Simulation summary

## Ti0.75Fe2.25AlC (Pm-3m), random substitutional alloy
r²SCAN results
mixing energy: 33.1 meV/atom
interaction parameter: 0.294 eV per shared site
density: 5.55 g/cm³
volume above Vegard's law: 0.9 %

## orthorhombic BaF2 (Pnma), F vacancy, site 4c at 0.47 0.25 0.83
r2SCAN with HSE06 band edges results
zero phonon line (hole capture at charge 0): 6.75 eV
relaxation energy (hole capture at charge 0): 1.17 eV
mean phonon energy (hole capture at charge 0): 28 meV
lower bound on the Huang Rhys factor (hole capture at charge 0): 41.2
classical barrier to nonradiative capture (hole capture at charge 0): 6.64 eV
emission peak if radiative (hole capture at charge 0): 5.58 eV

## W2MgO6 (Pmn21), (210) surface, O-terminated, with O and W2O beneath, from the bulk band edges
HSE06 results
ionization energy: 5.25 eV

## wurtzite BeO, diffusion of the Ca_Be-V_Be complex, doubly negative
HSE06 results
migration barrier (within the (0 0 1) plane): 2.23 eV

## Sr4As2O (I4/mmm), (101) surface, terminated by a half-occupied layer of SrO, with Sr beneath, from the bulk band edges
r2SCAN+rVV10 results
electron affinity: 1.06 eV

## GaAg3Ba4 (Pmm2), (001) surface, Ba-terminated, with Ga beneath
r²SCAN results
work function: 2.07 eV

## LaBa2SbO6 (R-3), (11-20) surface, terminated by a half-occupied layer of O, with O beneath, from the bulk band edges
r²SCAN results
electron affinity: 1.07 eV

## ZnBa2Se3 (Pnma), (100) surface, Ba-terminated, with Se, a half-occupied layer of Ba, Se, Zn and Se beneath
r2SCAN+rVV10 results
outer atoms move out from slab middle (Ba): -0.28 Å

## ErPrH2Cl4 (P-6m2), O atom occupying a Cl lattice site, site 2i at 2/3 1/3 0.14
r2SCAN+rVV10 with HSE06 band edges results
unpaired electrons (charge +1): 0.00
unpaired electrons (charge 0): 1
unpaired electrons (charge -1): 0.00

## C24H16Cu4N30 (P-1)
r2SCAN+rVV10 results
calculated layer band gap: 0.61 eV
calculated layer least direct gap within one spin: 0.87 eV

## alpha-CaAlF5 (C2/c), (11-2) surface, ending in F over F and F, from the bulk band edges
r²SCAN results
ionization energy: 9.38 eV

## perovskite SrHfS3 (Pnma), Hf vacancy, in the growth that favours it most
r2SCAN with HSE06 band edges results
formation energy with Fermi level in mid gap: 2.15 eV

## Be0.375Zn0.625SiN2 (Pna21), random alloy
r²SCAN results
energy of formation: -1.09 eV/atom

## ordered W0.5Mo0.5SeS (P-6m2), Re atom occupying a W lattice site
r2SCAN+rVV10 with HSE06 band edges results
zero phonon line (hole capture at charge 0): 0.81 eV
relaxation energy (hole capture at charge 0): 0.20 eV
mean phonon energy (hole capture at charge 0): 21 meV
lower bound on the Huang Rhys factor (hole capture at charge 0): 9.4
classical barrier to nonradiative capture (hole capture at charge 0): 0.49 eV
emission peak if radiative (hole capture at charge 0): 0.62 eV

## tetragonal TiSrO3, Sr vacancy
r2SCAN with HSE06 band edges results
remark: further charges may be stable; By its imaginary polar vibration the perfect crystal would distort at 0 K, and these numbers are for the undistorted form
transition level above valence band (+2/-2): 0.50 eV
transition level below conduction band (+2/-2): 2.88 eV

## BaMn3P3O12 (Imma), (010) surface, terminated by a half-occupied layer of O, with a half-occupied layer of BaPO2, a half-occupied layer of O and MnO2 beneath, from the bulk band edges
r²SCAN results
electron affinity: 5.30 eV

## sulvanite-type TaCu3S4, native S interstitial, in the growth that favours it most
r2SCAN with HSE06 band edges results
formation energy with Fermi level in mid gap: 1.33 eV

## Al16Co7Zr6 (Fm-3m), (110) surface, terminated by 2 Al, with 2 Zr beneath
r²SCAN results
work function: 4.10 eV

## tetragonal rutile SnO2, native O interstitial
r2SCAN with HSE06 band edges results
emission width at 300 K (electron capture at charge +1): 0.57 eV

## Rh3Bi2Te2 (C2/m)
r2SCAN+rVV10 results
nearest neighbours (Rh–Te): 2.56 Å
nearest neighbours (Rh–Bi): 2.67 Å

## double perovskite TiMgLa2O6, La vacancy
HSE06 results
remark: further charges may be stable
transition level above valence band (+3/+2): 0.13 eV
transition level below conduction band (+3/+2): 4.81 eV
transition level above valence band (+2/+1): 0.84 eV
transition level below conduction band (+2/+1): 4.10 eV
transition level above valence band (+1/-3): 1.22 eV
transition level below conduction band (+1/-3): 3.72 eV

## Ruddlesden-Popper RuBa2O4, (101) surface, Ba-terminated, with O beneath
r²SCAN results
work function: 1.86 eV

## Ca3CuIrO6 (C2/c)
r²SCAN results
nearest neighbours (Cu–O): 1.96 Å
nearest neighbours (Ir–O): 1.99 Å
nearest neighbours (Ca–O): 2.34 Å

## WOBr4 (I4), O-on-Br antisite
HSE06 results
transition level above valence band (+1/0): 0.56 eV
transition level below conduction band (+1/0): 1.24 eV
transition level above valence band (0/-1): 1.11 eV
transition level below conduction band (0/-1): 0.69 eV